Simulation summary

GaInZnO4 [R3m], tin dopant on a zinc site (Sn_Zn), chemical potentials referenced to the elemental phases by rev-vdW-DF2 with HSE06 band edges (remark: not checked against measurements) → formation energy with Fermi level in mid gap -1.30 eV, most stable charge with Fermi level in mid gap 2 e
diamond cubic Si, pair made of substitutional boron and substitutional tellurium (B_Si–Te_Si), ground-state structure at each charge state q by r2SCAN → relaxation volume (charge 0) -4.5 Å³, slope of the formation energy with tensile biaxial strain in the (001) plane (charge 0) 34 meV/%, slope of the formation energy with tensile strain under uniaxial stress along [110] (charge 0, minimum over orientations) 9 meV/%, slope of the formation energy with tensile strain under uniaxial stress along [110] (charge 0, maximum over orientations) 23 meV/%
Al3Sc [Pm-3m], interstitial C, most stable site, C next to 4 Al and 2 Sc by r2SCAN → shortest C-Al distance 2.02 Å, shortest C-Sc distance 2.17 Å, distance of C from the nearest ideal Al site 2.04 Å
Cl at O's lattice site in an m-HfO2(001) stack between Ti3AlC(001) electrodes, 2.2 Å from the outermost atomic plane of the electrode at interface 1, coordinated by 2 Hf and 1 Ti, 7.5×10¹³ cm⁻² by PBEsol (remark: one site in one model; the defect moves or rebonds away from this site; another form of the defect shifts it differently; the oxide holds a little charge at the Fermi level; only its sign was checked against measurements) → shift of the electron barrier (positive if the effective work function rises) -0.01 eV
vacuum-separated HfO2 (011) slab containing 8 cation planes and constructed from the non-centrosymmetric orthorhombic structure (space group Pca2_1), polar c axis, 1 O adsorbed as peroxide per 37 Å² cell on each surface by HSE06 on r2SCAN+rVV10 geometries (remark: not checked against measurements) → energy of the crystal that it was cut from relative to the bulk monoclinic (P21/c) phase 72.4 meV per cation
decomposition of surface-bound CH2C(O)CHC(CH2)O to surface-bound CH2C(O)CHC(CH)O and H on Rh(111) with 6.0 coadsorbed O atoms per nm², slab area 1.01 × 10⁻¹⁴ cm² per cell by optB88-vdW//rev-vdW-DF2 (remark: not checked against measurements) → reaction energy (each species adsorbed separately) 1.05 eV
CH3CHCH2 adsorbed on Mo(110) by rev-vdW-DF2 → zero-point energy change on adsorption -0.04 eV, net Bader charge on the adsorbate -0.77 e, work function change on adsorption (one adsorbate per 1.12 nm²) -0.45 eV, highest harmonic wavenumber of the adsorbate 2996 cm-1
zincite (ZnO), hafnium dopant on a zinc site (Hf_Zn), chemical potentials referenced to the elemental phases by HSE06 (remark: a hybrid suits this metal reservoir poorly; not checked against measurements) → formation energy with Fermi level in mid gap -5.47 eV, most stable charge with Fermi level in mid gap 2 e, formation energy with Fermi level at valence band top (charge +2) -8.02 eV
H-elimination step cyclo[CCH2CH2CHCHCH2CH2CH]* → cyclo[CCCH2CH2CHCHCH2CH2]* + H* on an Ru(0001) slab by optB88-vdW//rev-vdW-DF2 (remark: not checked against measurements) → reaction energy (each species adsorbed separately) -0.55 eV
model native oxide of Mo: a-MoO3, 4.1 OH nm⁻², reaction Ru(tmm)(CO)3 → Ru(tmm)(CO)2* + CO (Ru(tmm)(CO)3 = tricarbonyl(trimethylenemethane)ruthenium) at a full inhibitor layer of 3-hexyne (bound by hexyne + H* → C6H11*; 2.7 per nm²), 1.46 nm² of surface per supercell by r2SCAN+rVV10 (remark: not checked against measurements; an unconfirmed saddle; one patch of a glass that a learned potential made) → transition-state energy (relative to the separated reactants) 1.41 eV, activation barrier (from the adsorbed state) 1.94 eV, shift of the transition-state energy by the inhibitor (inhibited less uninhibited surface, each at its best site) 0.25 eV
an N dangling bond (backed by three Ga) near the interface of SiO2 on the polar faces of GaN, 0.9 Å into the GaN from interface 2, the N face, (000-1), of GaN against SiO2, total charge 0, reaction: N• + H2 → N-H + H by r2SCAN+rVV10 (remark: one path at one site in one model; not checked against measurements) → reaction energy (final less initial state) -0.38 eV
AlPt [P2_13], free-standing [110] nanowire (d = 0.46 nm), 8 atoms/cell, cell formula Al4Pt4 by r2SCAN (remark: not checked against measurements; partly reconstructed from the ideal cut) → excess energy over the bulk crystal (0 K) 1.588 eV/atom, excess energy per nominal surface area (0 K) 2.03 J/m²
bond cleavage in isolated MgF(NH2)⁻ giving MgF + NH2⁻ by ωB97M-V//ωB97X-D3(BJ) (remark: not checked against measurements) → dissociation energy at 0 K 3.23 eV
the gas-phase reaction AlMe2(OiPr) + NH3 → AlMe(NH2)(OiPr) + CH4 by CCSD(T)//PBE0-D3(BJ) (remark: not checked against measurements) → reaction enthalpy at 298 K -94.8 kJ/mol
amorphous SiO2 with 4.1 × 10¹⁴ Si-CH3 groups/cm², etch step (*O)3Si(CH3) + HF(g) → (*O)2SiF(CH3) + *OH (HF breaking the Si-O back bond), reacting Si initially has nearest neighbors O at 1.62, 1.64 and 1.67 Å and C at 1.85 Å and loses its bond to the one at 1.62 Å, 1.45 nm² cell by HSE06-D3(BJ)//r2SCAN+rVV10 (remark: not checked against measurements; may include the release of crowding strain; one patch of a glass that a learned potential made; one site of one small amorphous model) → reaction energy (from the separated reactants to the product) -0.08 eV
SiO2 on Si(001) (model 2), Si dangling bond (backed by three Si, a centre of the Pb family) near the interface, 1.2 Å into the Si from interface 2, total charge 0, reaction: Si-H + H2O → Si-OH + H2 by RPBE (remark: one path at one site in one model; not checked against measurements) → reaction energy (final less initial state) -0.30 eV